Computed values

Formula	Symmetry	System	Method	Result
tetragonal MgCo2B2(1 0 0) surface	I4/mmm, tetragonal	3.4 Å film	PBEsol+DMFT	largest lasting moment of a d shell in the paramagnet 0.267 μB; largest instantaneous moment of a d shell 1.404 μB; mass enhancement of the quasiparticles 1.454
tetragonal FeNi5P	P4/mmm, tetragonal	-	PBEsol+DMFT	largest lasting moment of a d shell in the paramagnet 2.733 μB; largest instantaneous moment of a d shell 2.892 μB
Mg6MnFeO8	P4/mmm	-	PBEsol+DMFT	largest lasting moment of a d shell in the paramagnet 4.803 μB; largest instantaneous moment of a d shell 4.822 μB
Rh2Ni3	R-3m	(10-11) surface, 4.5 Å film	PBEsol+DMFT	largest lasting moment of a d shell in the paramagnet 0.631 μB; largest instantaneous moment of a d shell 1.295 μB; mass enhancement of the quasiparticles 2.155
rhombohedral HfZrTi2N4(11-20) surface	R-3m, rhombohedral	7.8 Å film	PBEsol+DMFT	largest lasting moment of a d shell in the paramagnet 0.132 μB; largest instantaneous moment of a d shell 1.462 μB; mass enhancement of the quasiparticles 1.102
Cr2ZrS4	-	film, in (001) orientation,, about 11 Å thick (on the ordered crystal's own axes), with Se for the outermost S	PBEsol+DMFT	largest lasting moment of a d shell in the paramagnet 2.592 μB; largest instantaneous moment of a d shell 3.033 μB
rhombohedral CaIn2TiO6	R3, rhombohedral	neutral interstitial Ca (Ca_i), 40-atom cell	PBEsol+DMFT	largest lasting moment of a d shell in the paramagnet 0.938 μB; largest instantaneous moment of a d shell 1.355 μB
tetragonal LiVO2	I4_1/amd, tetragonal	-	PBEsol+DMFT	largest lasting moment of a d shell in the paramagnet 1.630 μB; largest instantaneous moment of a d shell 2.067 μB
WRh2Cu	-	film, in (100) orientation,, about 8 Å thick ({110} on the underlying tetragonal axes), with Ag for the outermost Cu	PBEsol+DMFT	largest lasting moment of a d shell in the paramagnet 0.073 μB; largest instantaneous moment of a d shell 1.246 μB; mass enhancement of the quasiparticles 1.059
PdCuSn	I4/mmm	(001) surface, 6.8 Å film	PBEsol+DMFT	largest lasting moment of a d shell in the paramagnet 0.000 μB; largest instantaneous moment of a d shell 0.641 μB; mass enhancement of the quasiparticles 1.007
CrAl	P4/nmm	neutral H interstitial, 32-atom cell	PBEsol+DMFT	largest lasting moment of a d shell in the paramagnet 0.185 μB; largest instantaneous moment of a d shell 1.946 μB
PdBr2	P42/mnm	Se substituting for Br, 6.25% Se	PBEsol+DMFT	largest lasting moment of a d shell in the paramagnet 0.145 μB; largest instantaneous moment of a d shell 0.970 μB